Q: What does PBEsol+DMFT give for Ti2V2C3N [R-3m]?
A: The long-time d-shell moment in the paramagnet (maximum over sites) is 0.133 μB, the instantaneous d-shell moment (maximum over sites) is 1.735 μB and the QP mass enhancement is 1.183.

Task: estimate the PBEsol+DMFT result for RhPtCuAl6 [P4mm].
Answer: long-time d-shell moment in the paramagnet (maximum over sites) 0.040 μB, instantaneous d-shell moment (maximum over sites) 1.073 μB and QP mass enhancement 1.012

Q: What does PBEsol+DMFT give for hcp Co [P63/mmc]?
A: The long-time d-shell moment in the paramagnet (maximum over sites) is 0.675 μB, the instantaneous d-shell moment (maximum over sites) is 1.597 μB and the QP mass enhancement is 2.066.

Q: What does PBEsol+DMFT give for Ti5Co4Ag [P4/mmm] (+1% uniaxial strain along [110])?
A: The long-time d-shell moment in the paramagnet (maximum over sites) is 0.421 μB, the instantaneous d-shell moment (maximum over sites) is 1.687 μB and the QP mass enhancement is 1.514.